First-principles data

formula  symmetry  case  method  result
A15 Nb3Ge  -  substitutional vanadium on the Ge site, 1 in 8  MS-PBEl  density of states within about 0.4 eV of the Fermi level 0.974 states/eV per atom
Cu2Bi5O12  C2/m  neutral Bi vacancy defect (VBi) (site 2 of 3), 38-atom cell  DFT (LDA)  density of states within about 0.4 eV of the Fermi level 0.503 states/eV per atom; net spin moment of the cell 0.000 μB; largest spin moment on one atom 0.000 μB
Mg4Ce2PtCu  Amm2  -  PBEsol+SOC  density of states within about 0.4 eV of the Fermi level 2.384 states/eV per atom; largest spin moment on one atom 0.659 μB; largest orbital moment on one atom, in size 0.799 μB
HfTiAsP  P63mc  neutral Ti interstitial, 32-atom cell  HLE17  density of states within about 0.4 eV of the Fermi level 0.475 states/eV per atom